Calculated properties

According to DD-r2SCANH, Zn4PbTe2Se3 (Cm, no. 8) has a calculated band gap of 2.23 eV.
At the r2SCAN level, CuVTi2 (P42/mmc, no. 131) shows a formation energy of -0.02 eV per atom.